DFT results

Formula; Space group; System; Functional; Remark; Result
V4Mo5; I4/mmm; (110) surface, 12.9 Å film; r²SCAN; -; average DOS within approximately ±0.2 eV of the Fermi level 0.742 states/eV per atom
Al₇Ni; #225; -; r²SCAN; -; average DOS within approximately ±0.4 eV of the Fermi level 0.409 states/eV per atom
Zr2CrTi3; P63/mmc; -; HSE; -; ΔH_f 0.28 eV per atom
Cu₂PuSi₂; #139; (100) surface plane, 5.9 Å film; DFT-LDA; not the ground state; "average DOS within approximately ±0.2 eV of the Fermi level 2.120 states/eV per atom; degree of spin polarisation around E_F 78.64 %; largest atomic spin magnetic moment 5.099 μ_B"
CuTa₂O₆ (copper(II) tantalate); #2; -; HSE; not the ground state; largest atomic spin magnetic moment 0.779 μ_B
Rh₄VMg₃; #166; copper substituting for rhodium (Cu_Rh) (next to 7 Mg, 6 Rh and 1 V), 1 in 16; GGA-PBEsol; -; average DOS within approximately ±0.4 eV of the Fermi level 0.480 states/eV per atom
AlCoTi; #63; (110) surface plane, 10.9 Å film; HSE12; -; average DOS within approximately ±0.2 eV of the Fermi level 0.424 states/eV per atom
Cu₂SiS₃; #36; tin substituting for copper (SnCu), 1 in 12; DFT-LDA; -; "total magnetization of the cell 0.926 μ_B; largest atomic spin magnetic moment 0.258 μ_B"